Calculated properties

Task: estimate the transition-state theory on r²SCAN+rVV10 result for a single Mo adatom on the Ru_0.75Au_0.25 top layer of Ru(0001) (remark: not checked against measurements; the slab's magnetism may be an artefact; the added element's arrangement is assumed).
Answer: per-path rate constant for hopping in the lowest-barrier direction at 25 °C 2.4e-18 s⁻¹, per-path rate constant for hopping in the lowest-barrier direction at 100 °C 3e-12 s⁻¹, per-path rate constant for hopping in the lowest-barrier direction at 250 °C 2.7e-05 s⁻¹ and per-path rate constant for hopping in the lowest-barrier direction at 400 °C 0.19 s⁻¹

Task: estimate the transition-state theory on RPBE with r²SCAN+rVV10's prefactor result for a single Ru adatom on the Cu_0.75Ag_0.25 top layer of Cu(100) (remark: not checked against measurements; the adatom is metastable, as it's lower once it enters or rearranges the surface; the added element's arrangement is assumed).
Answer: per-path rate constant for hopping in the lowest-barrier direction at 25 °C 89 s⁻¹, per-path rate constant for hopping in the lowest-barrier direction at 100 °C 12000 s⁻¹, per-path rate constant for hopping in the lowest-barrier direction at 250 °C 3.5e+06 s⁻¹ and per-path rate constant for hopping in the lowest-barrier direction at 400 °C 8e+07 s⁻¹

Task: estimate the transition-state theory on r²SCAN+rVV10 result for an isolated Rh adatom on O-covered Mo(110) (0.5 ML O in threefold hollows, 2×1 structure) (remark: this method missed its lab check on barriers; the adatom is metastable, as it's lower once it enters or rearranges the surface).
Answer: per-path rate constant for hopping in the lowest-barrier direction at 25 °C 0.0025 s⁻¹, per-path rate constant for hopping in the lowest-barrier direction at 100 °C 2.6 s⁻¹, per-path rate constant for hopping in the lowest-barrier direction at 250 °C 7300 s⁻¹ and per-path rate constant for hopping in the lowest-barrier direction at 400 °C 590000 s⁻¹